{"formula": "H in the Mo matrix with 10 ppm Ti solute at a temperature of 50 °C", "xc": "LDA", "binding energy at the trapping site [eV]": 0.215, "log10 permeability (mol/m/s/Pa^0.5)": -15.12}
{"formula": "H in W with 10 ppm Os at 250 °C", "xc": "LDA", "binding energy at the trapping site [eV]": 0.120, "log10 permeability (mol/m/s/Pa^0.5)": -15.44}
{"formula": "H in the Rh matrix with 100 ppm Pd solute at a temperature of 180 °C", "xc": "GGA-PBE", "binding energy at the trapping site [eV]": 0.0287}
{"formula": "H in the W matrix with 20 ppm Ru solute at a temperature of 300 °C", "xc": "GGA-PBE", "binding energy at the trapping site [eV]": 0.311}